DFT results

According to r²SCAN, the Σ3 (112)[1-10] symmetric tilt grain boundary in fcc Ir (remark: this method missed its lab check) has a γ_GB of 0.97 J m-2 and an excess volume per unit area of 0.23 Å.

According to r²SCAN, F at the W(001)/TiN(001) coincidence interface (one solute atom per 0.80 nm², with TiN strained -0.2% and -0.2% to fit a 8:9 surface-cell match at 45° rotation) (remark: this method missed its lab check; an idealized interface, with no sites tried inside the TiN) has a solute-induced change in the work of separation per solute atom in the Rice-Wang model, solute on the TiN side after fracture (negative = embrittling) of -1.62 eV and a change in work of separation per unit area, solute on the TiN fracture surface of -0.32 J m-2.

According to GGA-PBEsol, W randomly substituted for Al in WAl₅ in P6₃22 (8% of Al sites, equivalent to 6.2 per 100 total lattice sites) has a shortest W–W distance of 2.58 Å, a minimum W–Al nearest-neighbor distance of 2.62 Å and a shortest Al–Al distance of 2.63 Å.

At the r²SCAN level, W on B's site in BN in F-43m shows a nearest-neighbor W-N distance (charge state +3) of 1.81 Å, an off-centre displacement of the W atom at charge +3 of 0.04 Å, a nearest-neighbor W-N distance (charge state +2) of 1.84 Å, an off-centre displacement of the W atom at charge +2 of 0.02 Å, a nearest-neighbor W-N distance (charge state 0) of 1.84 Å and an off-centre displacement of the W atom at charge 0 of 0.18 Å.

At the HSE06 on r²SCAN geometries level, an O atom (bonded to 1 In, 1 Ga and 1 Zn at 1.82 to 2.17 Å) in amorphous mixed oxide of indium, gallium and zinc in the atomic proportions 1:3:6 (sample 1, generated by quenching, no defect introduced) (remark: such values missed their lab check; a learned potential made the glass) shows a ¹⁷O quadrupolar coupling constant C_Q of 5.10 MHz.

At the HISS level, the V_O-2H complex in a-InZnO with In:Zn = 5:1 (site mean, E_F set to the CBM, μ values = ½E(O₂) and ½E(H₂)) (remark: a learned potential made the glass; not checked against measurements) shows an E^f (q = +2) of 2.08 eV and an E^f (q = 0) of 3.84 eV.

At the LAK on r²SCAN geometries level, an O atom (bonded to 1 In and 2 Ga; 2.80 Å from the defect) at interstitial H (charge -1; as a hydroxyl; nearest metals Ga at 2.4 Å, Ga at 2.6 Å, Zn at 2.6 Å, In at 2.7 Å and In at 2.8 Å) in amorphous mixed oxide of indium, gallium and zinc in the atomic proportions 5:1:3 (remark: such values missed their lab check; a learned potential made the glass; it may ionize in a larger cell; metals trap two of the electrons, and in HSE06 such forms are almost never as stable as charge +1; includes a lasting rearrangement of the glass) shows a ¹⁷O quadrupolar coupling constant C_Q of 3.99 MHz.

According to RPBE on r²SCAN geometries, copper diffusing by the vacancy mechanism in tungsten disilicide in I4/mmm (substitutional on the Si site, paired with V_Si) (remark: the same calculation in r2SCAN missed its lab check; may not be converged with the cell's size) has a diffusion activation energy at constant vacancy concentration of 0.99 eV.

According to PBEsol on r²SCAN+rVV10 geometries, a free-standing HfO₂ slab (parent phase: monoclinic P21/c, orientation: (1̄11), cation layers: 5) (-3% in-plane biaxial strain, unpassivated) (remark: not checked against measurements) has a surface energy (mean of both faces, relative to the equally strained crystal) of 1.06 J m-2, an energy relative to the unstrained bulk monoclinic (P21/c) phase of 363.0 meV per cation, an energy of the equally strained parent crystal relative to the unstrained bulk monoclinic (P21/c) phase of 92.0 meV per cation and an absolute vacuum-level difference between the two surfaces of 0.00 eV.

At the ωB97M-V/SMD//B3LYP-D4 level, the aqueous cleavage of the Ti-O bond of Ti(OH)3-OTi(OH)3 (a cluster model of TiO2) by NH3 (3 further explicit waters, etchant at 1 mol/L, a path on which the metal first binds the new group) (remark: this method missed its lab check; includes the metal's uptake of water; the metal may hold too few waters; forms with a further bridge, which can be much lower, were left out) shows a product-complex free energy at 25 °C, referenced to the free reactants of 37.4 kJ mol⁻¹.

According to scalar-relativistic Hartree-Fock, an isolated system of one neutral technetium atom and one neutral tantalum atom (lowest-lying state found, central collision (b = 0), energy in the centre-of-mass frame) (remark: not checked against measurements) has a turning-point distance for a collision energy of 300 eV of 0.937 Å, a turning-point distance for a collision energy of 1000 eV of 0.710 Å and a turning-point distance for a collision energy of 3000 eV of 0.524 Å.

At the r²SCAN level, Ni₃Hf in P6₃/mmc shows a lattice constant a of 5.232 Å and a lattice parameter c of 4.245 Å.

According to RPBE, gamma-titanium aluminide (remark: not checked against measurements) has a (ħω_p,a)² of 24.0 eV² and a (ħω_p,c)² of 19.3 eV².

According to GGA-PBEsol, the Σ9 (111)/(-1-15)[1-10] asymmetric tilt grain boundary in diamond-cubic C (remark: not checked against measurements; the boundary was relaxed in a higher electronic state) has a γ_GB of 3.354 J m-2.

According to r²SCAN ΔSCF, Sn on La's site in hexagonal La2O3 in P-3m1 (charge -1, atom: Sn with 4 O at 2.19 to 2.30 Å, part of the defect) (remark: such values missed their lab check, which had only other elements) has a Sn 3d XPS chemical shift vs. Sn on the La site (q = +1) of -0.81 eV, an initial-state contribution to the Sn 3d core-level shift relative to substitutional Sn on the La site in charge state +1 of -0.67 eV and a final-state component of the Sn 3d CLS (vs. Sn_La with q = +1) of -0.14 eV.

According to GGA-PBEsol, a Be_In center in zinc-blende indium phosphide (charge state -1) has a shortest Be–P distance around Be (×4) of 2.25 Å and a stretching force constant between beryllium and each of its 4 nearest phosphorus atoms of 3.1 eV/Å².